triclinic ordered In₀.₂₅Ga₀.₇₅Te₀.₅Se₀.₅ (P1, #1) was studied in HSE06+D3, where its computed bandgap equals 1.0 eV.
Within MACE-MPA-0 (machine-learned potential), Ti3Ru3IrPt2Sn3 (Imm2) is found to have a V/N of 16 Å3/atom.
Ptᵢ⁰ in monoclinic Ba₂Pt₃ (C2/c, #15) (30-atom cell, Ba-rich) was studied in DFT (PBEsol), where its formation enthalpy equals 2.7 eV.
Ti_Ga in beta-GaSe (P6₃/mmc, #194) (1 in 16) was studied in HSE06+D3(BJ), where its computed electronic gap between occupied and empty levels equals 0.000 eV, its total magnetic moment per cell equals 1 Bohr magnetons and its largest atomic spin magnetic moment equals 0.840 Bohr magnetons.
Within DFT (PBEsol), orthorhombic Ta₅VCo₁₀ (Immm, #71) is found to have an average distance from Ta to its 12 nearest neighbors of 2.635 Å.
Within DFT (PBEsol), the (112̄0) facet of trigonal LaAl₂Ge₂ (P3̄m1, #164) (6.4 Å film) is found to have a mean distance to the closest neighbouring atom of 2.640 Å, a film thickness (nucleus to nucleus) of 4.595 Å and a smallest interatomic separation of 2.529 Å.
The (001) facet of tetragonal ordered NaBr₀.₂I₀.₈ (I4/mmm, #139) (15.8 Å film) was studied in PET-MAD-S 1.6 (machine-learned potential), where its E_surf equals 0.1 J/m^2.
Sb substituting for Se in CdZn5SeTe5 (P3m1) (1 in 4) was studied in DFT-LDA (remark: doubtful: it includes the strain energy of another functional's geometry), where its energy of substitution equals 2.0 eV.
Within MACE-MPA-0 (machine-learned potential), V4AgS8 (I-4m2) is found to have a V/N of 18 Å3/atom.
The (112̄0) facet of CuPt-ordered In₀.₅Ga₀.₅Sb (6.7 Å film) was studied in DFT-LDA, where its ionization potential equals 4.8 eV.
Within r2SCAN+rVV10, V_Hf⁰ in hexagonal MgHf₂C (P6₃/mmc, #194) (32-atom cell) is found to have an electronic DOS in a window of about ±0.4 eV centered on the Fermi energy of 0.603 states/eV per atom.
Within DFT (PBEsol), a neutral Cu-on-In antisite in ScCu2InO4 (R-3m) (32-atom cell) is found to have a largest atomic spin magnetic moment of 0.730 Bohr magnetons.